LAK ΔSCF on r2SCAN geometries gives an O atom (of a hydroxyl; neighbours Ga at 2.00 Å (which has 5 O), In at 2.28 Å (5 O); H at 0.982 Å; 0.98 Å from the defect) at interstitial H (charge +1; as a hydroxyl; nearest metals Ga at 2.4 Å, In at 2.6 Å, Ga at 2.8 Å, Ga at 2.9 Å and Zn at 3.0 Å) in amorphous InGaZnO₄ (a-InGaZnO₄) (remark: a learned potential made the glass; includes a lasting rearrangement of the glass; without the cell's charged background, about 0.2 eV higher per unit of positive charge) a ΔBE(O 1s) relative to the O mean in the defect-free film of 1.07 eV.
PBEsol ΔSCF on r2SCAN+rVV10 geometries gives an O atom (in O3; bonded to O, and to Si of the surface) of reacted O3 (turned into CH3O3 (with CH3 from the slab, on Si)) on α-cristobalite SiO2(101) with 2.4 OSiMe3 and 2.4 OH per nm² (coverage 0.61 per nm²) (remark: not checked against measurements; one of several forms of this termination; other products may be lower; less sure, as electrons probably drifted into a level that the hole pulls down) a ΔBE(O 1s) vs. O bonded to O in O₃(g) of -4.12 eV.
PBEsol ΔSCF on r2SCAN+rVV10 geometries gives an O atom (bonded to H and C, and to Zr of the surface; donating an H bond to O) of intact adsorbed hexafluoroacetylacetone (enol) on hydroxylated (1̄11) face of monoclinic-phase ZrO₂ bearing 4.5 bridging OH groups per square nanometer (areal coverage of 0.75 per square nanometer) (remark: not checked against measurements; at best metastable, as a reacted form is lower; a bond of the surface opens) a core-level O 1s binding-energy shift (relative to O bonded to H and C in gaseous Hhfac) of -2.36 eV.
HSE06 ΔSCF on r2SCAN geometries gives P on O's site in alpha-Al2O3 (R-3c) (charge +1, atom: O with 1 P at 1.84 Å and 3 Al at 1.92 to 2.09 Å, 1.8 Å from the defect) (remark: such values missed their lab check) an O 1s binding energy shift with respect to the pristine bulk of 1.44 eV.
r2SCAN ΔSCF on HSE06 geometries predicts that an O atom (bonded to 2 Si at 1.57 to 1.81 Å with an angle of 153°; 0.0 Å from the defect's centre; 3.1 Å into the amorphous SiO2 from the interface) at an O dangling bond (backed by one Si) (charge -1; 3.1 Å into the amorphous SiO2 from the interface) in a stack of SiO₂/Si(001) (model 4) (remark: atoms' shifts narrowly missed their lab check; one small model of the interface) has an O 1s CLS vs. mean BE inside defect-free a-SiO₂ of -2.50 eV.
r2SCAN ΔSCF predicts that monoclinic hafnium oxide (P2₁/c) (atom: O with 4 Hf at 2.14 to 2.25 Å) (remark: such values missed their lab check) has an O 1s core-level binding energy shift relative to the average over O sites in the perfect crystal of 0.24 eV.
r2SCAN ΔSCF on HSE06 geometries gives an O atom (bonded to 1 Si at 1.67 Å and 2 Hf at 2.10 to 2.11 Å; 2.3 Å from the defect's centre; 0.3 Å into the monoclinic HfO2 from the interface) at an O vacancy (charge +1; spin moment 1 μB; 2.6 Å into the monoclinic HfO2 from the interface) in a stack of m-HfO₂(001)/a-SiO₂ heterostructure (remark: atoms' shifts narrowly missed their lab check; one small model of the interface; the mean of any spin-split line) a defect-induced shift in the O 1s binding energy of the same atom of 0.67 eV.